DFT results

La2GaNiB2N2 [P-4m2]; MS0; density of electronic states g(E) within roughly 0.2 eV on either side of the Fermi level 0.312 states/eV per atom
Hf2Cu3Ga [R-3m]; LDA; density of electronic states g(E) within roughly 0.2 eV on either side of the Fermi level 1.404 states/eV per atom; highest spin moment of any atom 0.001 μ_B
tetragonal CdAc2O4 [I4/mmm, #139], with the lattice vectors of MgAc2O4; LDA; density of electronic states g(E) within roughly 0.2 eV on either side of the Fermi level 0.074 states/eV per atom
Cu3Rh2Pt [P3m1]; WC; density of electronic states g(E) within roughly 0.2 eV on either side of the Fermi level 1.200 states/eV per atom
HfTaN2 [P63/mmc]; optPBE-vdW (remark: doubtful); density of electronic states g(E) within roughly 0.2 eV on either side of the Fermi level 0.466 states/eV per atom
orthorhombic SnGe2Pb2 [Imm2, #44]; r2SCAN; density of electronic states g(E) within roughly 0.2 eV on either side of the Fermi level 0.168 states/eV per atom
tetragonal Ti4PdHg [P4/mmm, #123], with the lattice vectors of Zr4PdHg; TM; density of electronic states g(E) within roughly 0.2 eV on either side of the Fermi level 1.004 states/eV per atom
Ta2Mo [P4/mmm]; r2SCAN; density of electronic states g(E) within roughly 0.2 eV on either side of the Fermi level 0.885 states/eV per atom; directionally averaged bare plasma frequency 6.767 eV; intraband plasma energy for polarisation parallel to the basal plane 7.469 eV; c-axis Drude plasma frequency 5.080 eV; product of resistivity and electron mean free path, averaged over directions 6.905 10⁻¹⁶ Ω m²; basal-plane ρλ 5.617 10⁻¹⁶ Ω m²
tetragonal TiCu2Al [P4/mmm, #123]; r2SCAN; density of electronic states g(E) within roughly 0.2 eV on either side of the Fermi level 0.771 states/eV per atom; mean carrier speed at the Fermi energy 3.612 10⁵ m/s; directionally averaged bare plasma frequency 4.842 eV; intraband plasma energy for polarisation parallel to the basal plane 3.881 eV; c-axis Drude plasma frequency 6.342 eV; product of resistivity and electron mean free path, averaged over directions 8.594 10⁻¹⁶ Ω m²
Sc2TeSe [R3m]; HSE06; density of electronic states g(E) within roughly 0.2 eV on either side of the Fermi level 0.205 states/eV per atom; mean carrier speed at the Fermi energy 2.792 10⁵ m/s
trigonal LaTiPt2Ge2 [P-3m1, #164], with the lattice vectors of LaScPt2Ge2; r2SCAN; density of electronic states g(E) within roughly 0.2 eV on either side of the Fermi level 0.643 states/eV per atom; directionally averaged bare plasma frequency 3.241 eV; intraband plasma energy for polarisation parallel to the basal plane 3.112 eV; c-axis Drude plasma frequency 3.486 eV; product of resistivity and electron mean free path, averaged over directions 19.79 10⁻¹⁶ Ω m²; basal-plane ρλ 21.95 10⁻¹⁶ Ω m²
tetragonal Ba2TaO4 [I4/mmm, #139]; PBEsol; density of electronic states g(E) within roughly 0.2 eV on either side of the Fermi level 0.296 states/eV per atom; Voigt–Reuss–Hill shear modulus 58.19 GPa; Hill Young's modulus E_H 151.7 GPa; C11 259.9 GPa; C12 63.82 GPa; C13 74.80 GPa
tetragonal NbAg4 [I4/m, #87]; HSE06; density of electronic states g(E) within roughly 0.2 eV on either side of the Fermi level 0.673 states/eV per atom
tetragonal Zr5MoSi4 [P4/m, #83]; PBEsol; density of electronic states g(E) within roughly 0.2 eV on either side of the Fermi level 0.468 states/eV per atom; Voigt–Reuss–Hill shear modulus 104.9 GPa; Hill Young's modulus E_H 257.4 GPa; C11 308.3 GPa; C12 84.03 GPa; C13 102.8 GPa
tetragonal CaZnGe [P4/nmm, #129]; r²SCAN-L; density of electronic states g(E) within roughly 0.2 eV on either side of the Fermi level 0.152 states/eV per atom
monoclinic TiV [P21/m, #11]; MS1; density of electronic states g(E) within roughly 0.2 eV on either side of the Fermi level 1.529 states/eV per atom; mean carrier speed at the Fermi energy 2.289 10⁵ m/s
orthorhombic TaSi [Pnma, #62], +1% strain along the [001] axis, no transverse cell relaxation; r²SCAN+SOC; density of electronic states g(E) within roughly 0.2 eV on either side of the Fermi level 0.472 states/eV per atom; strain energy E_s 2.048 meV per atom; uniaxial stress (+ tensile, − compressive) 4.249 GPa
tetragonal Mg2YPd3 [P4/mmm, #123]; HSE06; density of electronic states g(E) within roughly 0.2 eV on either side of the Fermi level 0.356 states/eV per atom; Voigt–Reuss–Hill shear modulus 24.94 GPa; Hill Young's modulus E_H 68.56 GPa; C11 107.0 GPa; C12 76.10 GPa; C13 87.20 GPa
As2Te2Se [P21/m]; HSE06 (remark: doubtful); density of electronic states g(E) within roughly 0.2 eV on either side of the Fermi level 0.184 states/eV per atom
orthorhombic Zr4CN3 [Pmmm, #47]; r²SCAN+SOC; density of electronic states g(E) within roughly 0.2 eV on either side of the Fermi level 0.310 states/eV per atom
tetragonal W3Ge [P4/mmm, #123], with the lattice vectors of V3Ge; LDA; density of electronic states g(E) within roughly 0.2 eV on either side of the Fermi level 0.659 states/eV per atom; mean carrier speed at the Fermi energy 5.395 10⁵ m/s
Zr4GeSi [I422], -4.5% biaxial strain in the (100) plane, other dimensions held; r²SCAN+rVV10; density of electronic states g(E) within roughly 0.2 eV on either side of the Fermi level 0.405 states/eV per atom; strain energy E_s 88.46 meV per atom; direction-averaged in-plane stress σ_ip (positive for tension) -17.77 GPa
tetragonal NaInSi [P4/nmm, #129], with the lattice vectors of NaAlSi; WC; density of electronic states g(E) within roughly 0.2 eV on either side of the Fermi level 0.220 states/eV per atom
hexagonal Sc2WB6 [P6/mmm, #191]; LDA (VWN); density of electronic states g(E) within roughly 0.2 eV on either side of the Fermi level 0.119 states/eV per atom
tetragonal LaCuSb2 [P4/nmm, #129]; BEEF-vdW (remark: doubtful); density of electronic states g(E) within roughly 0.2 eV on either side of the Fermi level 0.364 states/eV per atom
TiRh2In [Fm-3m], on the lattice of MgRh2In; SG4; density of electronic states g(E) within roughly 0.2 eV on either side of the Fermi level 0.933 states/eV per atom; mean carrier speed at the Fermi energy 2.471 10⁵ m/s
Heusler Co2MnGa, under biaxial strain of +2% in the (111) plane, other dimensions fixed; r2SCAN; density of electronic states g(E) within roughly 0.2 eV on either side of the Fermi level 0.860 states/eV per atom; mean carrier speed at the Fermi energy 2.247 10⁵ m/s; DOS spin polarization near E_F -11.81 %; highest spin moment of any atom 3.119 μ_B; strain energy E_s 13.31 meV per atom; direction-averaged in-plane stress σ_ip (positive for tension) 8.184 GPa; vs observed: unstrained Co2MnGa (L21, Fm-3m): ordered moment = 3 μB (for Mn)
InTeS [Cmcm], at 1.5 GPa; PBEsol; density of electronic states g(E) within roughly 0.2 eV on either side of the Fermi level 0.232 states/eV per atom
monoclinic Ta2MoCO2 [Pm, #6]; PBEsol; density of electronic states g(E) within roughly 0.2 eV on either side of the Fermi level 0.463 states/eV per atom; directionally averaged bare plasma frequency 3.399 eV; product of resistivity and electron mean free path, averaged over directions 15.22 10⁻¹⁶ Ω m²
tetragonal Rh3Al5 [P4mm, #99], with the lattice vectors of Ag3Al5; HSE06; density of electronic states g(E) within roughly 0.2 eV on either side of the Fermi level 0.414 states/eV per atom
cubic Ca3AlN [Pm-3m, #221], with the lattice vectors of Ca3GaN; LDA; density of electronic states g(E) within roughly 0.2 eV on either side of the Fermi level 0.762 states/eV per atom
VMo [Cmmm]; vdW-DF-cx; density of electronic states g(E) within roughly 0.2 eV on either side of the Fermi level 0.868 states/eV per atom; mean carrier speed at the Fermi energy 5.248 10⁵ m/s